DFT results

formula; space group; method; result
Li4Mg2AlSi; P-4m2, #115; r2SCAN; net magnetic moment μ 0.00 μB/atom
MgZnAsF; Cmcm, #63; r²SCAN+rVV10; "ρ_calc 4.26 g/cm³; formation energy with respect to competing phases 103 meV/atom; atomisation energy per atom 3.48 eV/atom"